Task: estimate the PBEsol result for Cu4Au (#71).
Answer: average DOS within approximately ±0.2 eV of the Fermi level 0.293 states/eV per atom, shear modulus (VRH average) 51.82 GPa, isotropic Young's modulus in the Voigt–Reuss–Hill (VRH) scheme 141.0 GPa, Poisson's ratio (Voigt–Reuss–Hill average) 0.361, aggregate compressional wave velocity VP 4.464 km/s and transverse elastic wave velocity in the polycrystal 2.084 km/s